Au2 O16 S4 Sr1 (C2/m) by r²SCAN → electrons per atom (filled shells, Au 5d) 8.9, band centre from the valence band top (filled shells, Au 5d) -3.41 eV, electrons per atom (filled shells, S 3p) 1.2, band centre from the valence band top (filled shells, S 3p) -6.18 eV, electrons per atom (filled shells, O 2p) 4.8, band centre from the valence band top (filled shells, O 2p) -3.08 eV
Ag2 Ba6 Ir1 Pd1 (R3) by r²SCAN → electrons per atom (filled shells, Ba 5p) 6.0, band centre from the Fermi level (filled shells, Ba 5p) -14.11 eV, electrons per atom (filled shells, Ir 5d) 8.9, band centre from the Fermi level (filled shells, Ir 5d) -1.80 eV, electrons per atom (filled shells, Pd 4d) 9.7, band centre from the Fermi level (filled shells, Pd 4d) -2.66 eV
Cr2P3TeO12 (Cc) by r2SCAN+U → electrons per atom (filled shells, Cr 3d) 4.0, band centre from the valence band top (filled shells, Cr 3d) -2.96 eV, electrons per atom (filled shells, P 3p) 1.0, band centre from the valence band top (filled shells, P 3p) -6.40 eV, electrons per atom (filled shells, Te 5s) 1.9, band centre from the valence band top (filled shells, Te 5s) -10.65 eV
Cl3 Np1 O1 (P4_2/mnm) by r2SCAN+rVV10 → electrons per atom (filled shells, Np 6d) 1.6, band centre from the valence band top (filled shells, Np 6d) -3.29 eV, electrons per atom (filled shells, Np 5f) 3.7, band centre from the valence band top (filled shells, Np 5f) -1.42 eV, electrons per atom (filled shells, O 2p) 4.4, band centre from the valence band top (filled shells, O 2p) -3.73 eV
In3 Mg5 (Cmmm) by r²SCAN → electrons per atom (filled shells, In 5s) 1.6, band centre from the Fermi level (filled shells, In 5s) -5.43 eV, electrons per atom (filled shells, In 5p) 3.1, band centre from the Fermi level (filled shells, In 5p) -2.74 eV
Li2 Pa1 S6 Ti2 (C2/m) by r²SCAN → electrons per atom (filled shells, Pa 6d) 2.8, electrons per atom (filled shells, Pa 5f) 1.7, band centre from the Fermi level (filled shells, Pa 5f) -2.28 eV, electrons per atom (filled shells, Ti 3d) 2.7, band centre from the Fermi level (filled shells, Ti 3d) -2.62 eV, electrons per atom (filled shells, S 3p) 4.7
CrPaOsO6 (P-31c) by r2SCAN+U → electrons per atom (filled shells, Os 5d) 5.6, band centre from the valence band top (filled shells, Os 5d) -3.87 eV, electrons per atom (filled shells, O 2p) 4.8, band centre from the valence band top (filled shells, O 2p) -4.82 eV
double perovskite Ba2CdWO6 (Fm-3m) by r²SCAN → electrons per atom (filled shells, Ba 5p) 5.9, band centre from the valence band top (filled shells, Ba 5p) -10.79 eV, electrons per atom (filled shells, Cd 4d) 9.9, band centre from the valence band top (filled shells, Cd 4d) -6.23 eV, electrons per atom (filled shells, W 5d) 3.1, band centre from the valence band top (filled shells, W 5d) -3.95 eV